First-principles data

AuO$_3$Se (#2) | HSE06+D3 | computed least direct gap 2.71 eV | density 6.92 g/cm³ | energy above competing phases 50 meV/atom
barium strontium oxide Ba$_4$SrO$_5$ (#87) | r2SCANh | computed least direct gap 3.28 eV | computed band gap with spin-orbit coupling 3.24 eV | density 5.85 g/cm³ | energy above competing phases 15 meV/atom
SrSn3Se4 (Cmmm) | HSE06 | computed least direct gap 0.13 eV
HgCdTe2 (R3m) | HSE06+D3 | computed least direct gap 0.69 eV | density 7.05 g/cm³